Computed values

Compound & Space group & System & Functional & Average nearest-neighbor distance ⟨dNN⟩ [angstrom] & Smallest first-neighbour distance of nitrogen [angstrom] & Longest N–neighbour distance in the first coordination sphere [angstrom] \\
\hline
ordered Sc0.6In0.4N & I4/mmm & +3% biaxial strain in the (001) plane, other dimensions held & PBEsol & 2.258 & 2.188 & 2.337 \\